Computed values

Within one-shot HSE06 on r2SCAN+rVV10 orbitals and geometries, a vacuum-separated Hf0.5Zr0.5O2 (001) slab containing 6 cation planes and constructed from the tetragonal structure (space group P42/nmc) (hkl relative to a 3.6 Å × 3.6 Å × 5.2 Å cell, alternating Hf and Zr cation planes, each surface covered with 1 H2O per 26 Å² cell) (remark: not checked against measurements; the film left that phase as it relaxed, and what it became depends on the search; sensitive to the arrangement of H; the k-mesh can miss a band edge) is found to have an IE (higher-E_vac face) of 7.88 eV, an ionisation potential referenced to the lower of the two faces' vacuum levels of 7.69 eV, an electron affinity of the surface with the higher vacuum level of 2.25 eV, a χ (surface with lower E_vac) of 2.05 eV and a calculated bandgap energy (counting any surface states) of 5.64 eV.

Within r2SCAN+rVV10, a vacuum-separated HfO2 (101) slab containing 5 cation planes and constructed from the tetragonal structure (space group P42/nmc) (surface cell repeated 1 by 2, nothing adsorbed, indexed using cell edges of 3.6, 3.6 and 5.2 Å) (remark: the same calculation in HSE06 missed its lab check; it may have no barrier to the lower form; only metastable; the k-mesh can miss a band edge) is found to have a depth of the bulk valence band maximum below the average of the two surface vacuum levels of 7.61 eV.

an unsupported (100) nanosheet comprising 6 cationic layers of m-ZrO2 (P21/c) (adsorbate density 1 H2O/28 Å² on each face) was studied in one-shot HSE06 on r2SCAN+rVV10 orbitals and geometries (remark: not checked against measurements; sensitive to the arrangement of H; the k-mesh can miss a band edge), where its ionisation energy (mean of both faces) equals 7.67 eV, its χ (mean of both faces) equals 2.23 eV and its calculated bandgap energy (counting any surface states) equals 5.45 eV.